DFT results

HSE06 run on NbBiRb2O6 [Fm-3m] finished: theoretical bandgap energy = 1.4 eV
SCAN run on Fe3CoAu2 [P3m1] (remark: doubtful: it includes the strain energy of another functional's geometry) finished: E_f = 0.1 eV/atom
PBEsol run on Cd2Y2KCsN4 [I-42m], biaxially strained by -1.6% in the (001) plane finished: lattice strain Δd/d0 of the (001) planes = 0.627 %
revPBE run on NbAs [P63/mmc] finished: near-Fermi-level density of states (DOS, window half-width ≈ 0.2 eV) = 0.599 states/eV per atom